First-principles data

According to HSE06@PBE, the (110) face of orthorhombic CdZn2S3 [Cmc21] (5.8 Å film) has an electron affinity of 3.41 eV.

At the GGA-PBEsol level, Ni_Au (next to 1 Au, 4 Bi, 4 Cu and 1 Sn) in tetragonal BiSnCu2Au2 [I4mm] (1 in 10) shows a substitution energy of 0.13 eV.

At the r²SCAN level, Au_W in tetragonal WO3 [P-421m] (1 in 8) (remark: doubtful) shows a net spin moment of the cell of 1 μB.

According to HSE, Se_As (site 2 of 6) in monoclinic Ga3In4As6Sb [Cm] (1 in 18) has a calculated gap between filled and empty levels of 0.000 eV.